Simulation summary

Formula; Case; Functional; Remark; Defect density required to reduce the lattice thermal conductivity by 10% at room temperature [cm⁻³]; Defect density required to reduce the lattice thermal conductivity by 50% at room temperature [cm⁻³]
4H-silicon carbide; Pt replacing C, 4H polytype, quasi-cubic (k) C site, charge +2, no free-carrier scattering, averaged over directions; HSE06 (partly with r2SCAN force constants) + T-matrix and Boltzmann transport; "the same calculation in r2SCAN missed its lab check on dopants that give free carriers; the defect's scattering is probably a little low; from a small supercell, whose images affect the defect strongly"; 1.3e+18; 2.4e+19